Computed values

Compound & Case & Method & Remark & Result \\
\hline
CH$_{3}$C(CH$_{3}$)OH* → CH$_{3}$C(CH$_{3}$)O* + H* on Mo(110) & - & optB88-vdW//rev-vdW-DF2 & the same calculation in rev-vdW-DF2 missed its lab check & forward activation barrier from the adsorbed reactant 0.69 eV \\
reaction Ru(C6H6)(chd)* → Ru(cyclo[CCHCHCHCHCH])(chd)* + H* on Ru(0001) precovered with 7.5 O per nm² & 1.59 nm² cell, chd: 1,3-cyclohexadiene & optB88-vdW//rev-vdW-DF2 & the same calculation in rev-vdW-DF2 missed its lab check on clean surfaces' barriers; the barrier may be too high, as the path starts above the reactants' lowest state & forward activation barrier from the adsorbed reactant 0.88 eV; change in transition-state energy from the clean surface, with both energies relative to the gas 0.47 eV \\
CH$_{2}$C(O)CHC(CH$_{2}$)O* → CH$_{2}$C(O)CHC(CH)O* + H* on Rh(111) & - & r2SCAN+rVV10//rev-vdW-DF2 & the same calculation in rev-vdW-DF2 missed its lab check; the slab's lower magnetic state isn't used & forward activation barrier from the adsorbed reactant 1.24 eV \\